At the HSE06-D3(BJ)//r2SCAN+rVV10 level, the reaction O-Si(SiCl3)Cl(OH)* + H2O → O-Si(SiCl3)(OH)2* + HCl (co-reactant's ligand exchange; following O-H* + Si2Cl6 → O-Si(SiCl3)Cl2* + HCl and then O-Si(SiCl3)Cl2* + H2O → O-Si(SiCl3)Cl(OH)* + HCl; the grafted Si is bonded to one O of the surface; SiCl3 = trichlorosilyl) on α-cristobalite SiO2(101) with 4.9 single silanols per nm² (1.63 nm² cell) shows a calculated band gap of the thin slab before the reaction step (surface states included) of 6.85 eV, a slab HOMO energy vs. vacuum before reaction of -8.30 eV, a slab LUMO energy relative to vacuum before the reaction step of -1.45 eV, a calculated band gap Eg of the thin slab with surface states at the transition-state geometry of 5.60 eV, a calculated E_gap (thin slab, incl. surface states, after reaction, any gas product removed) of 6.69 eV and an energy of the slab's highest occupied state with respect to vacuum after reaction and desorption of any gaseous byproduct of -8.37 eV.